H_i defect in amorphous In-Ti oxide, cation ratio In:Ti = 5:1, charge -1, as a hydroxyl whose O is bonded to In at 2.22 Å, In at 2.27 Å, In at 2.31 Å, with the next O 1.97 Å from H by r2SCAN meta-GGA (remark: a learned potential made the glass; this method's wavenumbers just missed their lab check) -> harmonic O-H stretch wavenumber 3417 cm-1, O-H bond length 0.981 Å, Bader charge of H 0.60 e
scandium trialuminide (Al3Sc) (space group No. 221), Ru_Al at the (111) CTB, a mirror twin, relative to its site in the bulk by PBEsol on rescaled r2SCAN geometries (VASP) (remark: not checked against measurements) -> site energy (0.0 Å from the fault's middle, beside 8 Al and 4 Sc) -0.204 eV, site energy (2.3 Å from the fault's middle, beside 8 Al and 4 Sc) 0.043 eV
amorphous In-Zn oxide (In:Zn = 2:1), O atom (neighbours Zn at 2.09 Å (which has 4 O), In at 2.10 Å (3 O), In at 2.17 Å (6 O), In at 2.27 Å (6 O); 3.16 Å from the defect) at an O vacancy holding one H (charge 0; as H on metal; the missing O was bonded to 3 In; nearest metals In at 1.8 Å, In at 2.3 Å, In at 2.3 Å, Zn at 3.1 Å and In at 3.5 Å) by HSE06 on r2SCAN geometries (remark: a learned potential made the glass; it may ionize in a larger cell; this form is never the stable one in HSE06) -> net s spin on the atom (in its PAW sphere) 0.004 electrons, net p spin on the atom (in its PAW sphere) 0.040 electrons
O vacancy with 2 N in place of 2 O beside it near the interface of amorphous HfO2 on monolayer MoS2, 1.1 Å into the amorphous HfO2 from interface 1 by HISS (remark: one site in one model; a metastable level in HSE06; includes a wider rearrangement of the stack; the same calculation in HSE06 missed its lab check) -> transition level above valence band of monolayer MoS2 (+1/0) 1.15 eV
pentatitanium trisilicide (Ti5Si3) (space group No. 193), Ge diffusing by the vacancy mechanism, starting from Ge on Ti's site and a vacancy of Ti, whose lowest pair has Ge moved to Si's site by optB86b-vdW on r2SCAN geometries (remark: the same calculation in r2SCAN missed its lab check; an upper bound) -> activation energy of diffusion at a fixed vacancy concentration 2.03 eV
wurtzite aluminum nitride, Tc-for-Al substitution, charge +1, spin 1/2, about Cs symmetry, nucleus: N with 3 Al at 1.90 to 1.92 Å and 1 Tc at 1.96 Å, 1.96 Å from the atom with the most spin, mean of 2 alike by r2SCAN on HSE06 geometries -> quadrupole coupling eQVzz/h of ¹⁴N -1.34 MHz, net spin on the atom (in its Voronoi cell) 0.024 electrons
bulk ZnTe (F-43m) in which P substitutes for 6.25% of the Te (N_P = 1.1×10²¹ cm⁻³), periodic array of neutral dopants, at the undoped r2SCAN+rVV10 lattice, no spin-orbit coupling by HSE06 on r2SCAN geometries (remark: not checked against measurements) -> band velocity relative to the undoped band's (corrected for the array's band folding, at the Fermi surface) 0.98, spectral weight kept by the unfolded band (at the Fermi surface) 95 %, share of the band on P (at the Fermi surface) 5.9 %, share of the band on the replaced atom before doping (at the Fermi surface) 5.3 %
grain-boundary Ru in bcc W, S3 (112)[1-10] symmetric tilt boundary, substituting on the most compressed W site, one solute atom per 0.74 nm² by r2SCAN meta-GGA (remark: this method missed its lab check) -> segregation energy from a substitutional site in bulk W (negative if bound) -0.24 eV
adatom-reconstructed clean Si(111)-2×2, reaction H2S(g) → SH* + H* (dissociative adsorption; SH goes to the Si adatom and H to the Si rest atom) at an adatom and the nearest rest atom (bare Si and bare Si), 1.54 nm² cell by rev-vdW-DF2//r2SCAN+rVV10 (remark: r2SCAN+rVV10 missed its lab check on barriers) -> activation barrier (from the adsorbed state) 0.01 eV, transition-state energy (relative to the separated reactants) -0.35 eV, reverse barrier 1.73 eV
amorphous phase of In-Ga-Zn-O with 10:1:1 cation stoichiometry, O atom (of a hydroxyl; neighbours Zn at 1.93 Å (which has 5 O), In at 2.08 Å (6 O); H at 0.996 Å; 1.0 Å from the defect) at interstitial H (charge +1; as a hydroxyl; nearest metals In at 2.6 Å, In at 2.6 Å, Zn at 2.7 Å, In at 2.8 Å and In at 3.3 Å) by LAK with a full core hole on r2SCAN geometries (remark: such values missed their lab check; a learned potential made the glass) -> shift of the onset of the O K-edge absorption (relative to the same atom without the defect) 2.21 eV, shift of the centroid of the O K-edge absorption (relative to the same atom without the defect) 1.61 eV
intermediate formed during F⁻-induced Si–Ge scission of the SiGe model cluster SiH2(GeH3)-GeH3 in water, no further explicit waters, etchant at 1 mol/L, associative path; at this point: adduct by B3LYP-D4/C-PCM -> Si-Ge distance (bond to the leaving group) 2.604 Å, Si-F distance (new bond) 1.768 Å, angle between the new bond and the bond to the leaving group 177 degrees
bimolecular gas-phase exchange GeCl2(CH3)2 + Al(CH3)3 → GeCl(CH3)3 + Al(CH3)2Cl by ωB97X-D3(BJ) -> Ge-Cl distance (reacting bond in the first reactant) 2.15 Å, Ge-Cl Mayer bond order (reacting bond in the first reactant) 1.01, Hirshfeld charge on the Ge in the first reactant 0.43 e, Al-C distance (reacting bond in the second reactant) 1.96 Å, Al-C Mayer bond order (reacting bond in the second reactant) 1.05, Hirshfeld charge on the Al in the second reactant 0.59 e
a-SiO2, 1.4 free OH per square nanometre, ligand transfer O* + GeF4 → O-GeF3* + F*, which hands F to a top Si atom (originally bonded to 4 O), 1.45 nm² cell by r2SCAN+rVV10 (remark: one patch of a glass that a learned potential made; the saddle covers only a later part of the step; the site is in a strained three-membered ring; the surface is metastable, as it has a lower form) -> F-Si distance at the transition state (a bond that the reaction forms) 2.10 Å, Ge-O distance at the transition state (a bond that the reaction forms) 1.94 Å, Ge-F distance at the transition state (a bond that the reaction breaks) 1.84 Å, lower bound on the transition state's imaginary frequency 159 cm-1
W(110)/m-HfO2(010)/W(110) MIM structure with 5.6 added oxygen atoms per nm², O atom (bonded to 2 Hf at 2.05 to 2.17 Å and 2 W at 2.08 to 2.34 Å; 2.4 Å from the defect's centre; 1.8 Å into the monoclinic HfO2(010) from the electrode's outer plane) at interstitial H (1.3 Å outside the electrode's outer plane) in a stack by PBEsol ΔSCF on r2SCAN geometries (remark: atoms' shifts narrowly missed their lab check; one small model of the interface) -> core-level O 1s binding-energy shift (relative to the same atom without the defect) 0.28 eV, initial-state part of the O 1s shift (relative to the same atom without the defect) 0.33 eV, final-state (screening) part of the O 1s shift (relative to the same atom without the defect) -0.05 eV
gaseous Se(CF3)Cl, name: chloro(trifluoromethyl)selenium by binary-encounter-Bethe (BEB) theory on G0W0 levels//ωB97X-D3(BJ) (remark: this method missed its lab check) -> peak total electron-impact ionization cross section 11.8 Å²
interstitial H near the amorphous SiO2/β-Ga2O3(-201) interface, 1.6 Å into the amorphous SiO2 from interface 2, bonded to 1 O at charge +1, bonded to 1 Ga at charge -1 by TASK (remark: one site in one model; not converged with the cell's size; its depth differs with its charge; the same calculation in HSE06 missed its lab check) -> transition level above valence band of β-Ga2O3 (+1/-1) 3.46 eV
Rh monomer on Ni(100) by RPBE -> distance to the nearest Ni atom (at its lowest site) 2.42 Å, height above the clean surface's outermost atom (at its lowest site) 1.65 Å, Bader charge (at its lowest site) -0.19 e, magnitude of its Hirshfeld spin moment (at its lowest site) 1.15 μB
ordered GeSe0.25S0.75 (space group No. 2), Cd-for-Ge substitution, an ordered alloy, on the 2i site with 3 S neighbours at a mean 2.44 Å by r2SCAN+rVV10 -> Bader charge of the Cd atom (defect charge 0) 0.91 e
hydrogen interstitial defect in amorphous Al-Sn-Zn oxide of metal composition Al:Sn:Zn = 1:2:4 by DD-PBE0 (remark: a learned potential made the glass; not checked against measurements; leaves out levels buried in the valence band; some of its traps are shallow in r2SCAN, and may ionise in a larger cell) -> standard deviation over sites of the filled Kohn-Sham defect level (charge -1, as a hydroxyl beside two trapped electrons) 0.53 eV
clean TiO2(110) (rutile), etch step *TiF + HF(g) → *TiF-F + H (on 1 O) (HF splitting its H-F bond; once the site has reacted with 1 HF), 1.15 nm² cell by HSE06-D3(BJ)//r2SCAN+rVV10 (remark: not checked against measurements; sensitive to the slab's thickness) -> adsorption energy before reaction (negative if bound) -0.81 eV, reaction energy (from the separated reactants to the product) -0.18 eV
amorphous phase of In-Ga-Zn-O with 3:2:1 cation stoichiometry, O atom (bonded to 1 In, 1 Ga and 1 Zn; 3.94 Å from the defect) at an O vacancy with one H 3.5 Å away (charge -1; as H on metal; the missing O was bonded to 1 Ga and 3 Zn; the metals nearest to the vacant site are Zn at 1.5 Å, Ga at 1.7 Å, Zn at 2.0 Å, In at 3.3 Å and Ga at 3.5 Å) by HSE06 on r2SCAN geometries (remark: such values missed their lab check; a learned potential made the glass; metals trap two of the electrons, and in HSE06 such forms are almost never as stable as charge +1; the sign means little, as η is near 1) -> quadrupole coupling C_Q of ¹⁷O -3.15 MHz
the reaction Si3H8* → SiH3SiH2* + SiH3* on Si-terminated PtSi(011) (axes b < a < c) precovered with 5.1 F per nm², 1.58 nm² cell by r2SCAN+rVV10//rev-vdW-DF2 (remark: the same calculation in rev-vdW-DF2 missed its lab check on clean surfaces' barriers; the barrier may be too high, as the path starts above the reactants' lowest state; the surface itself rearranges; the layer rearranges into a higher form than its reference, and a lower one may exist) -> reverse activation barrier from the separately adsorbed products 4.21 eV, energy of the transition state relative to the gas-phase reactant 3.17 eV
gas-phase abstraction TS connecting the reactants Hf(CH3O)4 + CH3 to the products Hf(CH3O)3(HCHO) + CH4, doublet path by ωB97X-D3(BJ) -> magnitude of the imaginary frequency 1676 cm-1, total Hirshfeld charge on the first reactant's atoms 0.03 e, net spin population on the first reactant's atoms 0.47
solid Y(hfac)3(C4H6N2)2 (C4H6N2 has SMILES Cn1ccnc1), molecular crystal, space group C2/c, 2 formula units per primitive cell, hypothetical packing copied from the Dy analogue, an ordered model of a disordered crystal by rev-vdW-DF2 -> mean Y-O bond length 2.353 Å, mean Y-N bond length 2.456 Å, shortest intermolecular F-H contact 2.34 Å, shortest intermolecular C-C contact 3.37 Å, shortest intermolecular F-C contact 3.12 Å, shortest intermolecular Y-C contact 4.37 Å